Compound  System  Functional  Remark  Result
R-type MoS₂ homobilayer switching from AbA BcB to AbA CaC stacking by interlayer sliding  with -4% biaxial strain applied, stacking notation starts at the bottom, capitals mark anions  DFT (LDA)  not checked against measurements; the LDA lacks long-range dispersion  interlayer binding energy per unit area 12.04 meV/Å²
4-layer stack of BN in Ab Bc Ca Bc stacking  atomic planes listed from the bottom, A/B/C for anions and a/b/c for cations  DFT (LDA)  not checked against measurements; the LDA lacks long-range dispersion  interlayer binding energy E_b per interface 10.29 meV/Å²
stack of α-In2Se3-type In2S3 (fourfold side up), α-In2Se3-type In2S3 (fourfold side down) and α-In2Se3-type In2S3 (fourfold side down) (bottom to top) in AcBbA BcCaB CaAbC stacking  atomic planes listed from the bottom, A/B/C for anions and a/b/c for cations  optB86b-vdW  not checked against measurements; rough, as the gap is nearly or fully closed  interlayer binding energy E_b per interface 19.47 meV/Å²; potential step ΔV (upper minus lower vacuum) -1011.9 mV; out-of-plane polarization P_2D (positive upward) -8.960 pC/m
5-layer stack of WSe2 in AbA BcB CbC BcB AbA stacking  atomic planes listed from the bottom, A/B/C for anions and a/b/c for cations  DFT (LDA)  not checked against measurements; the LDA lacks long-range dispersion  interlayer binding energy E_b per interface 12.94 meV/Å²
5-layer WS₂ slab with the stacking sequence AbA BcB AbA CaC AcA  atomic planes listed from the bottom, A/B/C for anions and a/b/c for cations  DFT (LDA)  not checked against measurements; the LDA lacks long-range dispersion  interlayer binding energy E_b per interface 12.24 meV/Å²
stack of α-In2Se3-type Ga2Se3 (fourfold side down), α-In2Se3-type Ga2Se3 (fourfold side down) and α-In2Se3-type Ga2Se3 (fourfold side up) (bottom to top) in AbBcA BcCaB CbAaC stacking  atomic planes listed from the bottom, A/B/C for anions and a/b/c for cations  rev-vdW-DF2  not checked against measurements; rough, as the gap is nearly or fully closed  interlayer binding energy E_b per interface 17.40 meV/Å²; potential step ΔV (upper minus lower vacuum) -785.6 mV; out-of-plane polarization P_2D (positive upward) -6.956 pC/m
AcBbA BcCaB → AcBbA CaAbC sliding pathway of bilayer α-In₂Se₃ with its four-coordinate sides face to face  with -1% biaxial strain applied, stacking notation starts at the bottom, capitals mark anions  optB86b-vdW  not checked against measurements; a layer's own planes slip at some shifts, so it may keep its form only by symmetry; sensitive to the choice of valence shells  interlayer binding energy per unit area 18.85 meV/Å²; max. interlayer shear stress 305 MPa
an antiparallel bilayer of MoSe2 sliding from AbA BaB to AbA CbC stacking  sites lettered from the bottom, anions in capitals  r²SCAN+rVV10  not checked against measurements  interlayer adhesion energy in AbA BaB stacking 21.65 meV/Å²; sliding energy barrier from AbA BaB stacking 24.62 meV per unit cell; area-normalized sliding barrier from the AbA BaB state 2.607 meV/Å²; activation energy for interlayer sliding from AbA CbC stacking 4.51 meV per unit cell; peak interlayer shear stress on sliding from AbA BaB stacking 552 MPa
anti-aligned HfS₂-on-ZrS₂ bilayer under in-plane interlayer translation from the AbC AcB to the AbC BaC registry  sites labeled bottom to top, uppercase for anions and lowercase for cations, strained to the same lattice parameter  optB86b-vdW  not checked against measurements; sensitive to the choice of valence shells  interlayer binding energy (in AbC AcB stacking) 20.86 meV/Å²; sliding barrier (out of AbC AcB stacking) 12.88 meV per unit cell; sliding barrier per area (out of AbC AcB stacking) 1.127 meV/Å²; sliding barrier (out of AbC BaC stacking) 10.55 meV per unit cell; peak interlayer shear stress (out of AbC AcB stacking) 262 MPa
a parallel bilayer of H-MoTe2 sliding from AbA BcB to AbA CaC stacking  at +2% biaxial strain, sites lettered from the bottom, anions in capitals  rev-vdW-DF2  not checked against measurements; sensitive to the choice of valence shells  interlayer binding energy per unit area 22.48 meV/Å²; sliding energy barrier 25.09 meV per unit cell; interlayer sliding barrier per unit area 2.244 meV/Å²; max. interlayer shear stress 550 MPa